Calculated properties

AgIn5Se4S4 (space group P-42m) by HSE -> calculated lowest direct bandgap 1.38 eV, calculated band gap with SOC 1.19 eV
Cs12 F28 Ir3 Mo1 (space group Immm, no. 71) by r²SCAN (remark: the magnetic order is undecided) -> net magnetic moment μ 0.00 μB/atom
Mg8Cd15SnS24 (space group P1), no spin by r²SCANh -> ΔEf -1.09 eV per atom
(110) Ba2 In1 Rh2 surface (space group C2/c, no. 15) by r²SCAN+rVV10 -> surface energy σ 0.81 J m⁻²
pyroxene-type BiGaO3 by r²SCAN+rVV10 -> ΔEf -1.74 eV per atom
LaNi (space group Cmcm), (010) surface by RPA, on RPBE's structures -> RPA adsorption energy of OH -1.90 eV
Ag2 Au1 Br6 (space group P-1, no. 2) by r²SCAN -> ρ_calc 5.17 g/cm3, ΔE vs. competing phases 37 meV atom⁻¹, cohesive energy Ec 2.19 eV per atom
(100) Br24 Cl1 Cs16 Hg8 I7 surface (space group Cm, no. 8) by r²SCAN -> surface energy σ 0.09 J m⁻²